GaV3Mn2S8 (R-3m, rhombohedral) | DFT (PBEsol) (remark: not the ground state) | density of states within about 0.4 eV of the Fermi level: 0.767 states/eV per atom | spin polarisation near the Fermi level: 51.75 % | shear modulus (Hill average): 9.94 GPa | Young's modulus (Hill average): 28.48 GPa | elastic constant C11: 70.68 GPa | elastic constant C12: 61.18 GPa
Rh2CrS4 (Fd-3m, cubic) | vdW-DF2 | density of states within about 0.4 eV of the Fermi level: 0.638 states/eV per atom | largest spin moment on one atom: 2.934 μB
Fe2BC3 (Fmm2, orthorhombic) | r2SCAN meta-GGA | density of states within about 0.4 eV of the Fermi level: 0.334 states/eV per atom | spin polarisation near the Fermi level: -55.14 % | largest spin moment on one atom: 2.766 μB
USbBi (P4/nmm, tetragonal), (001) biaxial strain, ε∥ = +3.6%, ε⊥ = 0 | DFT (PBEsol) | density of states within about 0.4 eV of the Fermi level: 2.408 states/eV per atom | largest spin moment on one atom: 2.114 μB | energy relative to the unstrained cell: 41.92 meV/atom | mean in-plane stress, positive in tension: 6.050 GPa
Al7Ni2Nb2Ta (Cm, monoclinic), pressure: 8 GPa | HSE06 hybrid DFT | density of states within about 0.4 eV of the Fermi level: 0.359 states/eV per atom
Co6USc3Ge2 (P3m1, trigonal) | SCAN+rVV10 | density of states within about 0.4 eV of the Fermi level: 0.962 states/eV per atom
Cu2ZnGeS4 (Ama2), +1.5% biaxial strain in the (100) plane, other dimensions held | AM05 | density of states within about 0.4 eV of the Fermi level: 0.320 states/eV per atom
CdI2-type FeBr2 (P-3m1, trigonal), parallel magnetic moments | r2SCAN+rVV10 | density of states within about 0.4 eV of the Fermi level: 0.719 states/eV per atom | spin polarisation near the Fermi level: -100 % | largest spin moment on one atom: 3.573 μB; vs experiment: FeBr2 (P-3m1): ordered moment = 4.2 μB (for Fe, 4.2 K)
Ga3Al4N3As4 (Imm2), +2.25% shear strain between [010] and [001] | DFT (PBEsol) | density of states within about 0.4 eV of the Fermi level: 0.136 states/eV per atom | energy relative to the unstrained cell: 1.571 meV/atom | shear stress: 1.329 GPa
Ga6C3N2 (R-3m, rhombohedral) | DFT (PBEsol) | density of states within about 0.4 eV of the Fermi level: 0.068 states/eV per atom | shear modulus (Hill average): 92.83 GPa | Young's modulus (Hill average): 232.0 GPa | elastic constant C11: 300.8 GPa | elastic constant C12: 117.1 GPa | elastic constant C13: 64.89 GPa
ZrPtNi3Pd (Cc) | r2SCAN meta-GGA | density of states within about 0.4 eV of the Fermi level: 0.930 states/eV per atom | energy relative to the R3m order: -3.917 meV/atom
WNiSe4 (P2/c, monoclinic) | r2SCAN+rVV10 | density of states within about 0.4 eV of the Fermi level: 0.615 states/eV per atom
CuRu3Ti4 (Fmmm, orthorhombic) | r2SCAN meta-GGA | density of states within about 0.4 eV of the Fermi level: 0.574 states/eV per atom | energy relative to the Pmmm order: 3.998 meV/atom
Co3LaPu4 (I4/mcm, tetragonal) | AM05 (remark: doubtful) | density of states within about 0.4 eV of the Fermi level: 2.869 states/eV per atom | spin polarisation near the Fermi level: 70.21 % | largest spin moment on one atom: 4.974 μB
ZrSc4S (C2/c, monoclinic), pressure: 1 GPa | DFT-LDA | density of states within about 0.4 eV of the Fermi level: 1.086 states/eV per atom
W3TaS4Se4 (Imm2, orthorhombic), (010) biaxial strain, ε∥ = -2.4%, ε⊥ = 0 | GFN1-xTB (tight binding) | density of states within about 0.4 eV of the Fermi level: 0.460 states/eV per atom
BaZn2 (Imma) | WC | density of states within about 0.4 eV of the Fermi level: 0.684 states/eV per atom
ZnLi3Ir8Ge4 (I4/mmm, tetragonal) | mBEEF | density of states within about 0.4 eV of the Fermi level: 0.226 states/eV per atom
Sn2HgZnCu4Se4Te4 (Amm2, orthorhombic) | vdW-DF2 | density of states within about 0.4 eV of the Fermi level: 0.203 states/eV per atom
ReMoNb2Se8 (P3m1, trigonal) | rev-vdW-DF2 | density of states within about 0.4 eV of the Fermi level: 0.533 states/eV per atom
Ni3CoHf4Ge4 (I-42m, tetragonal), ε_biax = +1% in the (001) plane | GAM | density of states within about 0.4 eV of the Fermi level: 0.634 states/eV per atom
Fe5Mn4Si3 (Imm2, orthorhombic) | r2SCAN meta-GGA | density of states within about 0.4 eV of the Fermi level: 0.600 states/eV per atom | spin polarisation near the Fermi level: -28.28 % | largest spin moment on one atom: 3.216 μB
LuNi2Ge2 (I4/mmm) | r2SCAN meta-GGA | density of states within about 0.4 eV of the Fermi level: 0.637 states/eV per atom
C10H4Bi2S2 (P21/c), +2% biaxial strain in the (001) plane | PBEsol+D3(BJ) | density of states within about 0.4 eV of the Fermi level: 0.102 states/eV per atom